Simulation summary

## CdHgZn3S5 (R3m)
PBEsol results
remark: without LO-TO splitting
top optical phonon: 336 cm-1

## KAgBr2 (P-3m1)
PW91 results
remark: without LO-TO splitting
top optical phonon: 141 cm-1

## Sr2HfTiO6 (I4/m)
MACE-MPA-0 (machine-learned potential) results
remark: without LO-TO splitting
top optical phonon: 795 cm-1

## Al2PAs (R3m)
MACE-MPA-0 (machine-learned potential) results
remark: without LO-TO splitting
top optical phonon: 396 cm-1

## YbZrSi2 (Amm2)
MACE-MPA-0 (machine-learned potential) results
remark: without LO-TO splitting
top optical phonon: 353 cm-1

## Sn2GeSe6 (P-31m)
PBE+D3(BJ) results
remark: without LO-TO splitting
top optical phonon: 256 cm-1

## Sc3Al2N5 (C2/m)
PBEsol results
remark: without LO-TO splitting
top optical phonon: 677 cm-1

## CoCuSi2 (Pmn21)
PBE results
remark: without LO-TO splitting
top optical phonon: 382 cm-1

## Hf2TiC3 (I4/mmm)
PBEsol results
remark: without LO-TO splitting
top optical phonon: 703 cm-1

## Al2AsSb (Cm)
PET-OMat-S (machine-learned potential) results
remark: without LO-TO splitting
top optical phonon: 251 cm-1

## PtPdSi (P-62m)
PBEsol results
remark: without LO-TO splitting
top optical phonon: 387 cm-1

## HfPtSi2 (Pmc21)
PET-MAD-S 1.6 (machine-learned potential) results
remark: without LO-TO splitting
top optical phonon: 368 cm-1

## GaAl4Sb5 (R3m)
PET-MAD-S 1.6+D3(BJ) (machine-learned potential) results
remark: without LO-TO splitting
top optical phonon: 328 cm-1

## LiGaAsI (R3m)
MACE-MPA-0 (machine-learned potential) results
remark: without LO-TO splitting
top optical phonon: 377 cm-1

## TiNb4AlC2 (P-6m2)
PET-OMAD-S (machine-learned potential) results
remark: without LO-TO splitting
top optical phonon: 635 cm-1

## Pt2Pd4GeSi2 (Amm2)
SevenNet-l3i5 (machine-learned potential) results
remark: without LO-TO splitting
top optical phonon: 395 cm-1